With DFT (r2SCAN), we obtain for tetragonal Mg₄Au₅Ga [P4/mmm] a real part of the relative permittivity at 633 nm of -29 and an imaginary part of the dielectric constant at a wavelength of 633 nm of 18. Calculations on Zr4Rh [I4/m] with DFT (r2SCAN) yield a real part of the relative permittivity at 633 nm of -5.6 and an imaginary part of the dielectric constant at a wavelength of 633 nm of 22.